formula & space group & functional & remark & maximum local magnetic moment [μ_B] & magnetisation μ$_{0M}$ [T] & min(E$_{non}$-FM) − E$_{FM}$ [meV per magnetic atom] & lab value \\
\hline
α-Cr$_{2}$O$_{3}$ & - & DFT (r2SCAN) & - & 2.35 & 0.00 & -72 & ordered moment 2.76 μB (corundum, for Cr, extrapolated to 0 K) \\
Ba$_{7}$F$_{48}$Ir$_{8}$Ni & P1, #1 & DFT (r2SCAN) & the magnetic order is undecided & 1.68 & 0.13 & 0.0 & - \\